Cs2PdAuO4 in Amm2 was studied in r2SCAN meta-GGA, where its Bader volume averaged over Cs sites equals 37.0 Å³, its Bader volume averaged over Pd sites equals 20.9 Å³, its Bader volume averaged over Au sites equals 22.2 Å³ and its Bader volume averaged over O sites equals 15.9 Å³.